Task: estimate the r²SCAN result for Co4Hf3As4 in Pm, no. 6.
Answer: formation energy per atom -0.63 eV atom⁻¹

Q: What does r²SCAN give for Al8YLa3 in R3m, no. 160?
A: The formation energy per atom is -0.54 eV atom⁻¹.

Task: estimate the r²SCAN result for Pd2Ni7Fe in P2/m, no. 10.
Answer: formation energy per atom 0.03 eV atom⁻¹

Q: What does r²SCAN give for NbHf4N5 in I4/m, no. 87?
A: The formation energy per atom is -1.75 eV atom⁻¹.

Q: What does r²SCAN give for Al6HfLi in P4/mmm, no. 123?
A: The formation energy per atom is -0.25 eV atom⁻¹.

Q: What does r²SCAN give for La3O4At in P4/mmm, no. 123?
A: The formation energy per atom is -3.40 eV atom⁻¹.

Q: What does r²SCAN give for CaZnSn in P63/mmc?
A: The formation energy per atom is -0.57 eV atom⁻¹.

Q: What does r²SCAN give for Co4VTi3 in P4/mmm, no. 123?
A: The formation energy per atom is -0.34 eV atom⁻¹.